First-principles data

At the DFT (PBEsol) level, PbRb$_2$Sb$_2$ (Ibam, No. 72) shows a volume of 43.7 Å^3/atom.
According to hybrid DFT (HSE06), AgAlS$_4$Si (I-4, No. 82) ((001) biaxial strain, ε = +1%) has a calculated E$_g$^dir of 4.287 eV.